single Cu adatom on Mn-substituted Ta(110) (Mn in 1/4 of the top layer) / DFT (PBEsol) (remark: the clean slab's structure differs between functionals; the added element's arrangement is assumed) / nearest-neighbor Mn distance at the lowest-energy site 2.36 Å / height above the topmost atom of the clean surface at the most stable adsorption site 1.66 Å / net atomic charge from Bader analysis at the most stable site -0.38 e / absolute value of the Hirshfeld-projected spin moment on the adatom, most stable site 0.00 μ_B